rev-vdW-DF2 predicts that a (110) slab of WMoGe2Si2 (#12) (t_film = 12.2 Å) has a density of states within about 0.2 eV of the Fermi level of 0.469 states/eV per atom.
DFT (PBEsol) gives a neutral C vacancy (next to 4 C) in GeC7 (P-43m) (32-atom cell, Ge-rich) (remark: doubtful: it includes the strain energy of another functional's geometry) a formation energy of 3.31 eV.